First-principles data

Crystal  System  Method  Entropy relative to the separated reactants at 298 K and 1 bar [J/(mol K)]  Hirshfeld fragment charge (first reactant) [e]
reactant complex of the gas-phase ligand exchange Ti(N(CH3)2)2Cl2 + BH3 → TiH(N(CH3)2)2Cl + BH2Cl  singlet state  ωB97X-D3(BJ)  -137.5  0.29